Calculated properties

| compound | symmetry | method | result |
|---|---|---|---|
| Rb2K2PtH4 | No. 139 | r2SCAN+rVV10 | density 3.67 g/cm³; energy above competing phases 43 meV/atom; cohesive energy 2.43 eV/atom |
| BiNbSiO6 | No. 149 | r2SCAN meta-GGA | bulk modulus 168 GPa |